## reaction Si(OH)₃-OTi(OH)₃ + H2O (aqueous Si–O cleavage, Ti silicate cluster model), model with 3 extra explicit waters, reacting associatively in pure water
ωB97M-V/SMD//B3LYP-D4 results
remark: this method missed its lab check; the change with temperature is unreliable; the metal has fewer neighbors than in many solids, so may react far more easily than its film; the metal may hold too few waters; forms with a further bridge, which can be much lower, were left out
activation free energy at 80 °C (largest rise from the reactants or any earlier minimum): 65.3 kJ/mol
log10 k (Eyring, per bond, k in s⁻¹, 80 °C, pure water): 3.2
activation free energy at 160 °C (largest rise from the reactants or any earlier minimum): 81.1 kJ/mol
log10 k (Eyring, per bond, k in s⁻¹, 160 °C, pure water): 3.2

## hydrolysis of the Si–O bond in the SiO₂ cluster model Si(OH)₃-OSi(OH)₃ by H2O in aqueous solution, model with 6 extra explicit waters, reacting associatively in pure water
ωB97M-V/SMD//B3LYP-D4 results
remark: this method missed its lab check; the change with temperature is unreliable
activation free energy at 80 °C (largest rise from the reactants or any earlier minimum): 79.7 kJ/mol
log10 k (Eyring, per bond, k in s⁻¹, 80 °C, pure water): 1.1
activation free energy at 160 °C (largest rise from the reactants or any earlier minimum): 99.2 kJ/mol
log10 k (Eyring, per bond, k in s⁻¹, 160 °C, pure water): 1.0